r2SCAN predicts that Ba3LaTi4O12 (R32) has a ρ of 6.16 g/cm^3, a formation energy with respect to competing phases of 5 meV atom⁻¹, a cohesive energy of the solid of 6.60 eV atom⁻¹ and a density of states at the Fermi level of 0.24 per eV per atom. r2SCAN predicts that AuPd$_2$Zn (#123) has a rigidity modulus of 40 GPa and an elastic modulus of 110 GPa. r2SCAN gives a pyrite-type N$_2$Sn(100) slab an ionisation energy of 4.24 eV. r²SCAN+rVV10 gives AgCd$_2$InS$_4$ (#82) a rigidity modulus of 15 GPa and an elastic modulus of 42 GPa. r2SCAN gives C$_2$Nb$_2$V (#12) an intraband plasma energy at the r2SCAN level of 3.84 eV, a line resistivity at 8 nm linewidth and 300 K (square cross-section, r2SCAN) of 37.9 μΩ cm, a r2SCAN electron-phonon resistivity at 77 K in the Ziman approximation of 2.40 μΩ cm, a Drude momentum relaxation time at T = 300 K calculated with r²SCAN of 12.6 fs, a temperature coefficient of the phonon-limited resistivity at 300 K in r2SCAN of 0.435 % per K and a r2SCAN electrical resistivity anisotropy ratio (max/min) of 1.54. r2SCAN gives O$_3$Sc$_4$ (#221) a bulk modulus of 157 GPa. PBEsol gives a Ga$_5$Ir$_4$P(012) slab (#33) a surface formation energy of 1.78 J/m². phonons alone in PBEsol, with the spins held in order, at 300 K predicts that FeNi$_2$ (#141) has an electron MFP for e-ph scattering ℓ$_e$-ph(300 K) of 65.4 nm and a resistivity due to electron-phonon scattering at 300 K of 2.33 μΩ cm.